Simulation summary

Crystal	System	Functional	Remark	Result
Si0.5Ge0.5(100) with Si–OH and Ge–H on every dimer, alternating sides along the dimer row	surface Si atom (bonded to 2 Si and Ge, and to F of the adsorbate; 3.0 Å below the adsorbate-free surface's top heavy atom) beside reacted SF6 (split into F4S (with no bond to the surface) and 2 × F (on Si)), adsorbed at an areal density of 0.82/nm²	r2SCAN ΔSCF on r2SCAN+rVV10 geometries	its lab check passed, but had no case like this; one random arrangement of the alloy; other products may be lower	core-level Si 2p3/2 binding energy (from the vacuum level of the adsorbate-free surface, calibrated to one measured line) 104.77 eV; core-level Si 2p3/2 binding-energy shift (relative to the substrate's own line) 1.14 eV; initial-state part of the Si 2p3/2 shift (relative to the substrate's own line) 0.75 eV; final-state (screening) part of the Si 2p3/2 shift (relative to the substrate's own line) 0.39 eV
pristine β-Ga2O3(010)	Si atom (in C3H9Si; bonded to 3 C, and to O of the surface) of reacted SiHMe3 (split into C3H9Si (on O) and H (on Ga)), adsorbed at an areal density of 0.73/nm²	PBEsol ΔSCF on r2SCAN+rVV10 geometries	its lab check passed, but had no case like this; the surface is metastable, as it has a lower form; other products may be lower	core-level Si 2p3/2 binding energy (from the vacuum level of the adsorbate-free surface, calibrated to one measured line) 106.52 eV
silanol-terminated SiO2 (α-cristobalite, (101) face) with 4.9 single ≡Si–OH sites per nm²	Si atom (in H5O3Si2; bonded to H, O and Si, and to O of the surface) of the adsorbed product of the step O-SiH2(SiH3)* + O3 → O-SiH(SiH3)(OOOH)* (earlier: Si3H8 binds at O-H and loses SiH3 as SiH4), adsorbed at an areal density of 0.61/nm²	PBEsol ΔSCF on r2SCAN+rVV10 geometries	its lab check passed, but had no case like this; the product may have lower forms	core-level Si 2p3/2 binding energy (from the vacuum level of the adsorbate-free surface, calibrated to one measured line) 107.22 eV; core-level Si 2p3/2 binding-energy shift (relative to the substrate's own line) -1.18 eV
NH2/H-terminated Si(100)-(2×1) (one of each per dimer, all NH2 on the same side of the dimer row)	surface Si atom (bonded to N and 2 Si, and to O of the adsorbate; 1.5 Å below the adsorbate-free surface's top heavy atom) beside reacted hexafluoroacetylacetone (enol) (inserted into a surface Si-Si bond), adsorbed at an areal density of 0.85/nm²	PBEsol ΔSCF on r2SCAN+rVV10 geometries	its lab check passed, but had no case like this; other products may be lower	core-level Si 2p3/2 binding energy (from the vacuum level of the adsorbate-free surface, calibrated to one measured line) 104.86 eV; core-level Si 2p3/2 binding-energy shift (relative to the substrate's own line) 1.47 eV
hydroxylated monoclinic HfO2(-111) surface (2.3 terminal OH/nm², 2.3 bridging OH/nm²)	Si atom (in H3OSi; bonded to 2 H and O, and to 2 O of the surface) of the adsorbed product of the step O-SiH2(NEt2)* + H2O → O-SiH2(OH)* + HNEt2 (earlier: SiH2(NEt2)2 binds at O-H and loses NEt2 as HNEt2), adsorbed at an areal density of 0.76/nm²	PBEsol ΔSCF on r2SCAN+rVV10 geometries	its lab check passed, but had no case like this; the product may have lower forms	core-level Si 2p3/2 binding energy (from the vacuum level of the adsorbate-free surface, calibrated to one measured line) 106.50 eV
bare Rh(111) slab	Si atom (in C4H10NSi; bonded to N, and to 3 Rh of the surface) of reacted SiH3(NEt2) (split into C4H10NSi (on Rh) and 3 × H (on Rh)), adsorbed at an areal density of 1.01/nm²	r2SCAN ΔSCF on r2SCAN+rVV10 geometries	its lab check passed, but had no case like this; other products may be lower	core-level Si 2p3/2 binding energy (from the Fermi level, calibrated to one measured line) 99.34 eV
pristine β-Si3N4(0001)	surface Si atom (bonded to 3 N, and to N of the adsorbate; 0.2 Å below the adsorbate-free surface's top heavy atom; Si-N 1.63 to 1.78 Å, Si-adsorbate N 1.86 Å) beside intact adsorbed SiH2(NHtBu)2, adsorbed at an areal density of 0.67/nm²	PBEsol ΔSCF on r2SCAN+rVV10 geometries	its lab check passed, but had no case like this; the surface is metastable, as it has a lower form; partly dissociated, with a bond stretched by over 18%; at best metastable, as a reacted form is lower	core-level Si 2p3/2 binding energy (from the vacuum level of the adsorbate-free surface, calibrated to one measured line) 106.64 eV; core-level Si 2p3/2 binding-energy shift (relative to the substrate's own line) -0.08 eV
bare 4H-SiC(11-20)	surface Si atom (bonded to 3 C, and to O of the adsorbate; 0.1 Å below the adsorbate-free surface's top heavy atom) beside intact adsorbed acetylacetone (enol), coverage 0.93 per nm²	HSE06 ΔSCF on r2SCAN+rVV10 geometries	at best metastable, as a reacted form is lower	core-level Si 2p3/2 binding energy (from the vacuum level of the adsorbate-free surface, calibrated to one measured line) 105.53 eV; core-level Si 2p3/2 binding-energy shift (relative to the substrate's own line) -0.04 eV
bare NiSi (010) substrate (Pnma axes, b < a, c)	surface Si atom (bonded to 4 Ni and Si, and to N of the adsorbate; 0.1 Å above the adsorbate-free surface's top heavy atom; one of 3 alike) beside reacted Sn(NMe2)4 (split into C6H18N3Sn (on Ni and Si) and C2H6N (on Si)), adsorbed at an areal density of 0.44/nm²	r2SCAN ΔSCF on r2SCAN+rVV10 geometries	its lab check passed, but had no case like this; the thin slab distorts; the surface is metastable, as it has a lower form; other products may be lower	core-level Si 2p3/2 binding energy (from the Fermi level, calibrated to one measured line) 99.72 eV; core-level Si 2p3/2 binding-energy shift (relative to the substrate's own line) 0.15 eV; initial-state part of the Si 2p3/2 shift (relative to the substrate's own line) 0.05 eV; final-state (screening) part of the Si 2p3/2 shift (relative to the substrate's own line) 0.10 eV
uncovered (111) face of CoSi2 with a terminal silicon–cobalt–silicon trilayer	Si atom (in I2Si; bonded to 2 I, and to Co and Si of the surface) of reacted SiI4 (split into I2Si (on Co and Si) and 2 × I (on Co and Si)), adsorbed at an areal density of 0.91/nm²	RPBE ΔSCF on r2SCAN+rVV10 geometries	its lab check passed, but had no case like this; other products may be lower	core-level Si 2p3/2 binding energy (from the Fermi level, calibrated to one measured line) 100.13 eV; core-level Si 2p3/2 binding-energy shift (relative to the substrate's own line) 0.64 eV
bare Mo(110) slab	Si atom (in SiH; bonded to H, and to 4 Mo of the surface) of reacted SiH3 (split into SiH (on Mo) and 2 × H (on Mo)), adsorbed at an areal density of 0.89/nm²	RPBE ΔSCF on r2SCAN+rVV10 geometries	its lab check passed, but had no case like this; other products may be lower	core-level Si 2p3/2 binding energy (from the Fermi level, calibrated to one measured line) 98.66 eV
hydroxylated α-Al2O3(1-102) (4.1 terminal OH/nm², 4.1 bridging OH/nm²)	Si atom (in C3H9Si; bonded to 3 C, and to O of the surface) of reacted SiMe3Cl (split into C3H9Si (on O) and Cl (on Al)), adsorbed at an areal density of 0.82/nm²	r2SCAN ΔSCF on r2SCAN+rVV10 geometries	its lab check passed, but had no case like this; other products may be lower	core-level Si 2p3/2 binding energy (from the vacuum level of the adsorbate-free surface, calibrated to one measured line) 106.32 eV
bare Ta(110) slab	Si atom (bonded to 2 N and 2 C) of intact adsorbed SiMe2(NMe2)2, adsorbed at an areal density of 0.81/nm²	r2SCAN ΔSCF on r2SCAN+rVV10 geometries	its lab check passed, but had no case like this; at best metastable, as a reacted form is lower	core-level Si 2p3/2 binding energy (from the Fermi level, calibrated to one measured line) 102.13 eV